{"formula": "delta-Al3Ni2", "case": "Zr_Al (6-fold site), 1 in 18", "xc": "SCAN", "remark": "doubtful: it includes the strain energy of another functional's geometry", "energy of substitution [eV]": 1.5}
{"formula": "AlNTi2", "sg": "P6_3/mmc, #194", "case": "Li_Ti, 1 in 16", "xc": "r²SCAN", "energy of substitution [eV]": 1.9}
{"formula": "H4CuBO4Cl", "sg": "P4/n", "case": "Ge substituting for B, 1 in 4", "xc": "r²SCAN", "energy of substitution [eV]": 3.1}
{"formula": "Ca2PtRh3", "sg": "R-3m, #166", "case": "Co_Rh, 1 in 12", "xc": "GGA-PBEsol", "energy of substitution [eV]": 0.6}
{"formula": "WMoAl2N4", "sg": "P3m1", "case": "C substituting for N (next to 4 Al), 1 in 16", "xc": "N12", "remark": "doubtful: it includes the strain energy of another functional's geometry", "energy of substitution [eV]": 4.3}
{"formula": "Nb3Te", "sg": "Pm-3n, #223", "case": "P_Te, 1 in 8", "xc": "GGA-PBEsol", "energy of substitution [eV]": -0.9}
{"formula": "AsCu3S4", "sg": "P-43m, #215", "case": "Sc_As, 1 in 4", "xc": "mBEEF", "remark": "doubtful: it includes the strain energy of another functional's geometry", "energy of substitution [eV]": -4.2}
{"formula": "CMoTi", "sg": "R3m, #160", "case": "Cr_Mo (site 2 of 2), 1 in 8", "xc": "HSE", "energy of substitution [eV]": 1.6}
{"formula": "Rh2S3", "sg": "Pbcn", "case": "P substituting for S (site 1 of 2), 1 in 24", "xc": "GGA-PBEsol", "energy of substitution [eV]": 0.4}
{"formula": "HgKRbTe", "sg": "F-43m, #216", "case": "Sr_K, 1 in 8", "xc": "HSE", "remark": "doubtful: it includes the strain energy of another functional's geometry", "energy of substitution [eV]": 0.1}
{"formula": "InN4Sc3", "sg": "I4/mmm, #139", "case": "Sn_In, 1 in 4", "xc": "LDA", "remark": "doubtful: it includes the strain energy of another functional's geometry", "energy of substitution [eV]": 0.5}
{"formula": "CdCu2SSe3Sn", "sg": "Cm, #8", "case": "Bi_Se (site 2 of 2), 1 in 12", "xc": "HSE", "remark": "doubtful: it includes the strain energy of another functional's geometry", "energy of substitution [eV]": 2.2}